Calculated properties

## Na7LiO8 [C2/m]
BLYP+D3 results
remark: doubtful: it includes the strain energy of another functional's geometry
energy of mixing from LiO and NaO in the P63/mmc structure: 41.91 meV/atom